Q: What does PBEsol ΔSCF on r2SCAN+rVV10 geometries give for an F atom (bonded to Si, and to Ru of the surface) of intact adsorbed SiMe3F on Ru(0001), with a quarter layer of O in hcp hollows (2×2) (coverage 0.99 per nm²) (remark: not checked against measurements)?
A: The core-level F 1s binding-energy shift (relative to F bonded to Si in gaseous SiMe3F, after adding the adsorbate-free surface's work function) is -0.53 eV.

Q: What does r2SCAN ΔSCF on r2SCAN+rVV10 geometries give for an F atom (bonded to 3 Mo of the surface) of reacted CF2 (split into CF (on Mo) and F (on Mo)) on bare Mo(110) (coverage 0.89 per nm²) (remark: not checked against measurements; other products may be lower)?
A: The F 1s CLS vs. C-bonded F in gas-phase CF₂ (WF of the adsorbate-free surface added) is -6.21 eV, the initial-state component of the F 1s binding energy shift with respect to F bound to C in gaseous CF₂, vacuum-referenced by adding the adsorbate-free surface's work function is -1.69 eV and the final-state component ΔE_final of the F 1s shift from F bonded to C in CF₂ gas, after addition of the work function of the surface without adsorbate is -4.52 eV.

Q: What does HSE06 ΔSCF on r2SCAN+rVV10 geometries give for an F atom (in C2F3O2; bonded to C; one of 3 alike) of reacted CF3COOH (split into C2F3O2 (on Hf) and H (on O)) on OH-terminated amorphous HfO₂ (6.7 OH nm⁻²) (adsorbed at an areal density of 0.84/nm²) (remark: not checked against measurements; one small patch, and a learned potential made the glass; other products may be lower)?
A: The ΔE_B(F 1s) relative to C-bonded F in CF₃COOH gas is -1.35 eV.

Q: What does HSE06 ΔSCF on r2SCAN+rVV10 geometries give for an F atom (bonded to Ta; F-Ta 1.83 Å) of intact adsorbed TaF5 on unpassivated silicon (100) in the p(2×2) tilted-dimer structure (adsorbed at an areal density of 0.85/nm²) (remark: not checked against measurements; partly dissociated, with a bond stretched by over 18%; less sure, as electrons probably drifted into a level that the hole pulls down)?
A: The F 1s core-level shift relative to F bonded to Ta in gas-phase TaF₅ (heavy-atom neighbor at 1.88 Å) is -1.06 eV.